DFT results

Formula  Symmetry  Case  Method  Remark  Result  expt.
ordered Ba<sub>0.5</sub>Ca<sub>0.5</sub>AuAs  P-3m1, No. 164  neutral Au vacancy, supercell of 24 atoms  r²SCAN+SOC  -  calculated HOMO-LUMO energy gap ΔE<sub>HL</sub> 0.000 eV  -
HfTe  P-6m2, No. 187  (11-20) surface plane, slab thickness = 9.2 Å  r2SCAN  -  mean density of states in a window of roughly ±0.2 eV centred on E<sub>F</sub> 0.497 states/eV per atom  -
Ca2Pd4Ge3Si  C222  La substituting for Ca, 1 in 6  PBEsol  -  mean density of states in a window of roughly ±0.4 eV centred on E<sub>F</sub> 0.465 states/eV per atom  -
InGa4AsSb4  R3m  (11-20) surface, 4.3 Å film  PBEsol  -  IP 4.93 eV  -
TiSn<sub>3</sub>S<sub>4</sub>Te<sub>4</sub>  C2, No. 5  Sn-site vanadium (next to 2 S and 4 Te), 1 out of 6  PBEsol  -  mean density of states in a window of roughly ±0.4 eV centred on E<sub>F</sub> 0.430 states/eV per atom  -
Ca<sub>3</sub>Cu<sub>2</sub>O<sub>4</sub>Br<sub>2</sub>  I4/mmm, No. 139  2D sheet, 1 monolayer  HSE12s  -  work function Φ 5.84 eV  -
chalcopyrite lithium aluminum telluride  -  Al-site Ga, 1 out of 16  HSE06  -  substitution energy E<sub>sub</sub> 0.42 eV  -
ScCu<sub>2</sub>Zn<sub>10</sub>  P-1, No. 2  neutral Cu vacancy, supercell size: 26 atoms, reference: pure elements  HSE06  doubtful: it includes the strain energy of another functional's geometry  E<sub>f</sub> 0.91 eV  -
ordered Sn<sub>0.1875</sub>Ge<sub>0.4375</sub>Si<sub>0.375</sub>  Cm, No. 8  neutral Sn vacancy (site 2 of 3), supercell of 32 atoms  r²SCAN+SOC  -  mean density of states in a window of roughly ±0.4 eV centred on E<sub>F</sub> 0.161 states/eV per atom  -
LiBaBi  P6<sub>3</sub>/mmc, No. 194  -  SevenNet-0 (machine-learned potential)  -  G<sub>VRH</sub> 14.97 GPa; VRH Young's modulus 38.81 GPa; elastic stiffness c11 65.58 GPa; elastic stiffness c12 26.41 GPa; elastic stiffness c13 21.94 GPa; elastic stiffness c33 33.31 GPa  -
HfPd2Au6  -  (100) film, about 12 Å thick (on the ordered crystal's own axes)  HSE06  -  mean density of states in a window of roughly ±0.2 eV centred on E<sub>F</sub> 0.365 states/eV per atom  -
PbO2  Pnma  Y substituting for Pb, 1 in 8  r²SCAN+SOC  -  mean density of states in a window of roughly ±0.4 eV centred on E<sub>F</sub> 0.809 states/eV per atom  -
silicon diselenide  P2<sub>1</sub>/c, No. 14  Se-site Cl (site 3 of 4), 1 out of 32  r²SCAN+D3(BJ)  -  net magnetic moment of the simulation cell (spin only) 1 μ_B; largest atomic spin magnetic moment 0.295 μ_B  -
PtCu<sub>2</sub>Al  P4/mmm, No. 123  neutral Cu on the Pt site, supercell size: 32 atoms, reference: pure elements  rMS-RPBEl  doubtful: it includes the strain energy of another functional's geometry  E<sub>f</sub> 1.38 eV  -
La<sub>5</sub>CS<sub>4</sub>  -  film with its surfaces parallel to the (110) planes, film thickness ~13 Å, {210}-oriented with respect to the parent cubic axes, Y in place of the outermost La  r2SCAN  -  work function Φ 2.54 eV  -
Cu<sub>2</sub>SnCl<sub>6</sub>  R-3, No. 148  2D sheet, 1 monolayer  HSEsol  -  calculated min. direct gap 2.413 eV  -
Ga2PAs  P-1  -  HSE06  -  calculated band gap 0.00 eV  GaP0.5As0.5 (alloy, F-43m): band gap 2.05 eV
Sn<sub>5</sub>BiSe<sub>6</sub>  C2/m, No. 12  (010) surface plane, slab thickness = 6.2 Å  LDA  -  calculated band gap 0.00 eV  -
V7Fe6  R-3m  (10-11) surface, 4.0 Å film  PBEsol  doubtful  calculated band gap 0.00 eV  -
Ni<sub>3</sub>InSnSe<sub>2</sub>  R-3m, No. 166  -  vdW-DF-cx  -  mean density of states in a window of roughly ±0.4 eV centred on E<sub>F</sub> 0.541 states/eV per atom  -
Ag3AuSe2  R32  (10-10) surface, 4.2 Å film  MS-B86bl  -  electron affinity χ 3.69 eV  -
SnPSe<sub>3</sub>  P2<sub>1</sub>/c, No. 14  Se-site S (site 2 of 3), 1 out of 24  r2SCAN  -  unit cell dimension a 7.188 angstrom; cell parameter along the b axis 7.732 angstrom; lattice constant c 12.12 angstrom; mean dopant–nearest-neighbour distance 2.014 angstrom; ΔV/V (per-atom volumes) -0.288 %  -
InAl5Sb5As  Pm  -  LDA  -  formation energy referenced to the Pm phases of InAl<sub>5</sub>Sb<sub>6</sub> and InAl<sub>5</sub>As<sub>6</sub> 10.13 meV/atom  -
FeCoNi<sub>2</sub>  P-3m1, No. 164  neutral Fe vacancy, supercell size: 36 atoms, reference: pure elements  MACE-MPA-0 (machine-learned potential)  -  E<sub>f</sub> 1.56 eV  -
Ta<sub>3</sub>W  -  film with its surfaces parallel to the (110) planes, ~9 Å thick  HSE06  -  mean density of states in a window of roughly ±0.2 eV centred on E<sub>F</sub> 0.786 states/eV per atom  -
Nb<sub>12</sub>Pd<sub>3</sub>In  Pmmm, No. 47  neutral Pd vacancy (site 1 of 2), supercell size: 32 atoms, reference: pure elements  r²SCAN+SOC  doubtful: it includes the strain energy of another functional's geometry  E<sub>f</sub> 3.87 eV  -
MgAu2Bi  P4/mmm  (110) surface, 12.1 Å film  PBEsol+D3  -  calculated band gap 0.00 eV  -
NaTl3Cu4Te2O12  C2/m  Ag substituting for Cu, 1 in 8  r2SCAN  not the ground state  unit cell dimension a 13.01 angstrom; cell parameter along the b axis 9.454 angstrom; lattice constant c 5.279 angstrom; average distance from the dopant site to its 4 nearest neighbors 2.156 angstrom; ΔV/V (per-atom volumes) 1.698 %  -
SrLa<sub>2</sub>O<sub>4</sub>  Fd-3m, No. 227  La-site Hf, 1 out of 8  HSE06  -  calculated max. energy gap near E<sub>F</sub> 3.897 eV; calculated HOMO-LUMO energy gap ΔE<sub>HL</sub> 0.301 eV; net magnetic moment of the simulation cell (spin only) 1 μ_B; largest atomic spin magnetic moment 0.034 μ_B  -
ordered Hf<sub>0.5</sub>Zr<sub>0.5</sub>O<sub>2</sub>  P-4m2, No. 115  Hf-site Ta, +1.2% equibiaxial strain parallel to (001), Ta doping level 25%  LDA  doubtful: the moment doesn't fit the electron count, so bands are partly filled on this k-mesh  calculated max. energy gap near E<sub>F</sub> 3.586 eV; calculated HOMO-LUMO energy gap ΔE<sub>HL</sub> 0.000 eV  -
Pt4CuSn  C2/m  (100) surface, 4.4 Å film  BEEF-vdW  -  work function Φ 5.25 eV  -
CaMgIn  P4/nmm, No. 129  Mg-site Sn, 1 out of 16  r2SCAN  -  mean density of states in a window of roughly ±0.4 eV centred on E<sub>F</sub> 0.455 states/eV per atom  -